rhombohedral HgZn2S3 (R3m), copper dopant on a zinc site (site 1 of 2), sublattice concentration 1/8
functional: optB88-vdW
remark: doubtful: the moment doesn't fit the electron count, so bands are partly filled on this k-mesh
net spin moment of the cell: 0.539 μB
largest spin moment on one atom: 0.137 μB